Computed values

We ran r2SCAN+rVV10 shifted to the HSE06 gap on monoclinic K3La2BiS6 in C2/m and found that its n(0) is 2.31, its electronic contribution to the dielectric constant is 5.34, its RI at 589 nm is 2.45, its Δn (long-wavelength limit) is 0.156, its birefringence at 589 nm is 0.200 and its constringence is 12.

We ran DFT-r2SCAN on hexagonal Hf4BiSbAs2 in P-6m2 and found that its Re(ε) at 633 nm is 5.6 and its dielectric loss factor ε″ at 633 nm wavelength is 16.

When rhombohedral CrSeS in R3m is calculated with r2SCAN+rVV10, the total magnetic moment per atom is 0.74 μB per atom.

When orthorhombic NbV2W3Mo6 in Cmmm is calculated with DFT-r2SCAN, the density of states at the Fermi energy including spin-orbit interaction is 0.42 per eV per atom.